First-principles data

formula; symmetry; case; functional; ionization potential (IP) [eV]
(112̄0) rhombohedral Mg₂SSe surface; R3m, rhombohedral; d_slab = 6.1 Å; GGA-PBE; 6.14